Computed values

LDA run on CdHgCl2Br2 (P21/m, no. 11), P21/m site ordering, fraction of unlike pairs = 67% (remark: doubtful: it includes the strain energy of another functional's geometry) finished: E_form = -0.9 eV/atom